Compound, Space group, Case, Theory, Remark, Result, experiment
Mo2Pd2NiSi4, P3m1, -, PBEsol, -, mean atomic volume 15 Å³ per atom, -
BeTe (beryllium telluride), F-43m, -, GW (G₀W₀@PBE), -, computed smallest direct gap 4.693 eV, "smallest direct gap = 4.1 eV (zinc blende, 300 K, optical reflection)"
Sn3Ni2Co4Fe3, P-3m1, -, LDA, -, D(E) averaged from about 0.4 eV below to about 0.4 eV above EF 1.162 states/eV per atom; spin polarisation in the vicinity of the Fermi level -57.90 %; highest spin moment of any atom 2.776 μB, -
MoWCrN3, P3m1, -, LDA, -, D(E) averaged from about 0.2 eV below to about 0.2 eV above EF 0.693 states/eV per atom, -
Mo3O, P-31c, -, PBEsol, -, ΔEf -0.3 eV atom⁻¹, -
Nb3PbBa2O9, P4/mmm, -, SevenNet-0 (machine-learned potential), -, C44 47.79 GPa; Poisson's ratio (Voigt–Reuss–Hill average) 0.325; longitudinal wave velocity of the polycrystalline aggregate 5.960 km/s; transverse acoustic velocity vT in polycrystalline form 3.034 km/s; Debye temperature (elastic) 418.2 K, -
Ni2CoRu, F-43m, in the MnCoNi2 lattice, PBEsol, doubtful, D(E) averaged from about 0.2 eV below to about 0.2 eV above EF 1.620 states/eV per atom, -
Sn2CdMgO6, R3, under an applied pressure of 4 GPa, PBE, without LO-TO splitting, highest Γ-point phonon frequency 613 cm^-1, -
CdPbO2, Pmma, -, vdW-DF-cx, doubtful: it relaxed to a cell whose proportions differ from the given one's by over 8%, incompressibility 105 GPa, -
HgCdBa2Te4, Pmn21, -, PBEsol, -, ΔEf -1.0 eV atom⁻¹, -
SnSi4CGe4, R3m, -, LDA, -, a 3.809 Å; c-axis lattice parameter 47.35 Å; crystal density 4.468 g/cc; ⟨dNN⟩ 2.265 Å; distance from carbon to the closest atom in its first coordination shell 1.888 Å; longest C–neighbour distance in the first coordination sphere 1.888 Å, -
Cu7Ni, C2/m, +1.2% (001) biaxial strain, PBEsol, -, mean atomic volume 11 Å³ per atom, -
YAl2N3, Immm, -, r2SCAN, -, ΔEf -1.3 eV atom⁻¹, -
WTe2 (tungsten ditelluride), R3m, -, optB88-vdW, -, mean atomic volume 27 Å³ per atom, -
ZrHf3Se8, P-42m, -, HSE06@PBE, -, computed smallest direct gap 1.287 eV, -
V3HfS4O4, Cmmm, in the HfW3S4O4 lattice, PBE, -, net spin moment 0.2 μB/atom, -